Computed values

Compound & Symmetry & System & Functional & Remark & Energy of substitution [eV] \\
\hline
Mn2Al & I4/mmm & Co_{Mn} defect, 1 in every 18 substituted & r2SCAN+rVV10 & - & 0.1 \\
TiMoC2 & R-3m & Pb substituting for Mo, 1 in 7 & r2SCAN & - & 6.9 \\
InGa3AsSb3 & Pm & P substituting for Sb (site 2 of 3), 1 in 12 & r2SCAN & - & -0.7 \\
Sc2Hf2Co3 & R-3m & Zr_{Sc} defect, 1 in every 8 substituted & HSE06 & doubtful: it includes the strain energy of another functional's geometry & 0.2 \\
Cu2InAlS2Se2 & P1 & Ti_{In} defect, 1 in every 4 substituted & vdW-DF-C09 & doubtful: it includes the strain energy of another functional's geometry & -0.9 \\
CsKMgPb & Pm & Ga_{Pb} defect, 1 in every 12 substituted & PBEsol & - & 1.0 \\
Pt2Cu3 & P42/m & Au_{Pt} defect, 1 in every 12 substituted & LDA & doubtful: it includes the strain energy of another functional's geometry & 0.1 \\
LaAu2ZnGa & I-4m2 & Ag_{Au} defect, 1 in every 10 substituted & PET-OMat-S (machine-learned potential) & doubtful: it relaxed to a cell whose proportions differ from the given one's by over 8% & 0.8 \\
Sc4Os7Ge6 & Im-3m & Ti_{Sc} defect, 1 in every 8 substituted & MACE-MPA-0 (machine-learned potential) & - & 0.4 \\
CaPd3Si2 & Imm2 & Al_{Si} defect (site 2 of 2), 1 in every 12 substituted & MACE-MPA-0 (machine-learned potential) & - & -0.5 \\
Cu3Au-type Pt3Sn & - & Cd_{Sn} defect, 1 in every 8 substituted & BLYP & doubtful: it includes the strain energy of another functional's geometry & 0.1 \\
Sr3Bi2Se6 & R-3m & Sn_{Bi} defect, 1 in every 6 substituted & HSE06+D3(BJ) & - & 0.5 \\
Zn4S3Se & P63mc & Sb substituting for Se, 1 in 6 & HSE06 & doubtful: it includes the strain energy of another functional's geometry & 3.0 \\
VTi3C3N & R3m & P substituting for N, 1 in 4 & TM & doubtful: it includes the strain energy of another functional's geometry & 3.5 \\
MnV2O4 & I41/amd & Ti_{V} defect, 1 in every 8 substituted & HSE06 & not the ground state; doubtful: it includes the strain energy of another functional's geometry & -1.5 \\
TiNb2Al2 & P4/mbm & Mn_{Ti} defect, 1 in every 6 substituted & SevenNet-l3i5 (machine-learned potential) & - & 0.9 \\